Co₅Ni₅Pt₂ (C2/m); r2SCAN; average Bader volume per Co atom 10.4 Å3; average Bader volume per Ni atom 10.8 Å3; average Bader volume per Pt atom 16.3 Å3
GeNiV₂ (P2₁/m); r2SCAN; average Bader volume per V atom 10.8 Å3; average Bader volume per Ni atom 13.2 Å3; average Bader volume per Ge atom 16.2 Å3
CaGaN (P4/nmm); r2SCAN; average Bader volume per Ca atom 12.3 Å3; average Bader volume per Ga atom 18.0 Å3; average Bader volume per N atom 17.3 Å3
Al₃CuGe₂Ti₃ (P6̄2m); r2SCAN; average Bader volume per Ti atom 11.4 Å3; average Bader volume per Cu atom 23.9 Å3; average Bader volume per Al atom 8.9 Å3; average Bader volume per Ge atom 26.0 Å3
Ta4Co5Sb5 (I-4); r2SCAN; average Bader volume per Ta atom 15.2 Å3; average Bader volume per Co atom 14.8 Å3; average Bader volume per Sb atom 23.8 Å3
Sr2PdAg2 (C2/m); r2SCAN; average Bader volume per Sr atom 21.2 Å3; average Bader volume per Pd atom 28.7 Å3; average Bader volume per Ag atom 31.8 Å3
Au₅Bi₂Si₂ (P1̄); r2SCAN; average Bader volume per Au atom 23.7 Å3; average Bader volume per Si atom 13.1 Å3; average Bader volume per Bi atom 25.4 Å3
GaMnRuW (F4̄3m); r2SCAN; average Bader volume per W atom 14.5 Å3; average Bader volume per Mn atom 11.3 Å3; average Bader volume per Ru atom 16.2 Å3; average Bader volume per Ga atom 11.5 Å3
BPtV (Cmcm); r2SCAN; average Bader volume per V atom 8.2 Å3; average Bader volume per Pt atom 17.6 Å3; average Bader volume per B atom 7.7 Å3
K₂Li₂NpS₄ (C2/m); r2SCAN; average Bader volume per K atom 21.9 Å3; average Bader volume per Li atom 3.4 Å3; average Bader volume per Np atom 19.3 Å3; average Bader volume per S atom 34.9 Å3
Co₅Fe (C2/m); r2SCAN; average Bader volume per Fe atom 10.6 Å3; average Bader volume per Co atom 11.2 Å3
CrFO₄P (C2/c); r2SCAN+U; average Bader volume per Cr atom 6.7 Å3; average Bader volume per P atom 2.7 Å3; average Bader volume per O atom 14.9 Å3; average Bader volume per F atom 12.5 Å3
Tl2AgScF6 (Fm-3m); r2SCAN; average Bader volume per Tl atom 28.8 Å3; average Bader volume per Ag atom 18.0 Å3; average Bader volume per Sc atom 7.9 Å3; average Bader volume per F atom 14.5 Å3
Ga₃LaPd (I4̄m2); r2SCAN; average Bader volume per La atom 22.5 Å3; average Bader volume per Pd atom 21.5 Å3; average Bader volume per Ga atom 18.1 Å3
Fe2PdPt8 (C2/m); r2SCAN; average Bader volume per Fe atom 9.4 Å3; average Bader volume per Pd atom 14.0 Å3; average Bader volume per Pt atom 16.3 Å3
AgF₈Li₂Sn (Cmmm); r2SCAN; average Bader volume per Li atom 3.2 Å3; average Bader volume per Ag atom 15.4 Å3; average Bader volume per Sn atom 9.2 Å3; average Bader volume per F atom 14.5 Å3
epsilon-magnesium hydroxyphosphate; r2SCAN; average Bader volume per Mg atom 4.8 Å3; average Bader volume per H atom 2.7 Å3; average Bader volume per P atom 2.7 Å3; average Bader volume per O atom 15.7 Å3
ferroelectric lithium tantalate (R3c); r2SCAN; average Bader volume per Li atom 3.1 Å3; average Bader volume per Ta atom 9.0 Å3; average Bader volume per O atom 13.5 Å3
AgHfPd (C2/m); r2SCAN; average Bader volume per Hf atom 13.6 Å3; average Bader volume per Pd atom 19.6 Å3; average Bader volume per Ag atom 19.6 Å3
RaY2F8 (C2/m); r2SCAN; average Bader volume per Ra atom 25.8 Å3; average Bader volume per Y atom 11.7 Å3; average Bader volume per F atom 13.7 Å3
AsBa₂CaO₆ (Fm3̄m); r2SCAN; average Bader volume per Ba atom 22.3 Å3; average Bader volume per Ca atom 10.8 Å3; average Bader volume per As atom 5.8 Å3; average Bader volume per O atom 13.2 Å3
C₆H₅Cl₂NaO₄S (P2₁/c); r2SCAN+rVV10; average Bader volume per Na atom 8.7 Å3; average Bader volume per H atom 4.8 Å3; average Bader volume per C atom 10.6 Å3; average Bader volume per O atom 18.3 Å3; average Bader volume per S atom 5.0 Å3; average Bader volume per Cl atom 29.9 Å3
LaNi2Au3 (Imm2); r2SCAN; average Bader volume per La atom 18.8 Å3; average Bader volume per Ni atom 13.1 Å3; average Bader volume per Au atom 20.1 Å3
ζ-dimanganese nitride; r2SCAN; average Bader volume per Mn atom 11.5 Å3; average Bader volume per N atom 10.2 Å3
rubidium aluminate (RbAlO₂) (Fd3̄m); r2SCAN; average Bader volume per Rb atom 24.9 Å3; average Bader volume per Al atom 3.4 Å3; average Bader volume per O atom 18.2 Å3
TiW (Cmmm); r2SCAN; average Bader volume per Ti atom 10.8 Å3; average Bader volume per W atom 21.3 Å3
Na3CdSbSe4 (P21/c); r2SCAN+rVV10; average Bader volume per Na atom 9.8 Å3; average Bader volume per Cd atom 21.3 Å3; average Bader volume per Sb atom 26.8 Å3; average Bader volume per Se atom 38.3 Å3
HfZrNbPd (P4mm); r2SCAN; average Bader volume per Hf atom 16.2 Å3; average Bader volume per Zr atom 16.0 Å3; average Bader volume per Nb atom 21.4 Å3; average Bader volume per Pd atom 22.8 Å3
GePb₅Se₆ (C2/m); r2SCAN+rVV10; average Bader volume per Pb atom 25.5 Å3; average Bader volume per Ge atom 19.5 Å3; average Bader volume per Se atom 31.1 Å3
Ce2HfVN5 (Cmc21); r2SCAN; average Bader volume per Ce atom 16.3 Å3; average Bader volume per Hf atom 10.6 Å3; average Bader volume per V atom 7.9 Å3; average Bader volume per N atom 12.9 Å3
AlKS₄Si (I4̄); r2SCAN+rVV10; average Bader volume per K atom 20.1 Å3; average Bader volume per Al atom 5.3 Å3; average Bader volume per Si atom 6.4 Å3; average Bader volume per S atom 35.4 Å3
IrLa₂Zn₅ (Cmcm); r2SCAN; average Bader volume per La atom 21.9 Å3; average Bader volume per Ir atom 28.6 Å3; average Bader volume per Zn atom 17.5 Å3